Computed values

Calculations on an unsupported (001) nanosheet comprising 12 cationic layers of orthorhombic Pca21-Hf0.5Zr0.5O2 (polar axis c, Hf and Zr in alternate planes, bare, faces named by its polarization as cut) with r²SCAN+rVV10 (remark: not checked against measurements; the film left that phase as it relaxed, and what it became depends on the search) yield a mean bond length of O bound to 2 cations (at the polarization's negative face) of 2.03 Å, a mean Bader charge of O bound to 2 cations (at the polarization's negative face) of -1.27 e, a mean bond length of O bound to 3 cations (at the polarization's negative face) of 2.05 Å, a mean Bader charge of O bound to 3 cations (at the polarization's negative face) of -1.28 e, a mean bond length of O bound to 4 cations (at the polarization's negative face) of 2.25 Å and a mean Bader charge of O bound to 4 cations (at the polarization's negative face) of -1.37 e.
Calculations on a free-standing (011)-oriented film of polar orthorhombic HfO2 (Pmn21, 5 cation layers thick) (indexed on a 3.4 × 5.1 × 3.8 Å cell, 1×2 cell, with 1 × (O²⁻ added on the positive face and O²⁻ taken off on the negative face) per 87 Å² cell) with r²SCAN+rVV10 (remark: not checked against measurements; it may have no barrier to the lower form; only metastable) yield a mean bond length of O bound to 2 cations (at the polarization's negative face) of 1.98 Å, a mean Bader charge of O bound to 2 cations (at the polarization's negative face) of -1.26 e, a mean bond length of O bound to 3 cations (at the polarization's negative face) of 2.14 Å, a mean Bader charge of O bound to 3 cations (at the polarization's negative face) of -1.32 e, a mean bond length of O bound to 4 cations (at the polarization's negative face) of 2.18 Å and a mean Bader charge of O bound to 4 cations (at the polarization's negative face) of -1.33 e.
With r²SCAN+rVV10, we obtain for an unsupported 12-cation-layer ZrO2 (-101) slab cleaved from the monoclinic P21/c phase (bare) (remark: not checked against measurements) a mean bond length of O bound to 2 cations (at the surface) of 2.00 Å, a mean Bader charge of O bound to 2 cations (at the surface) of -1.29 e, a mean bond length of O bound to 3 cations (at the surface) of 2.11 Å and a mean Bader charge of O bound to 3 cations (at the surface) of -1.31 e.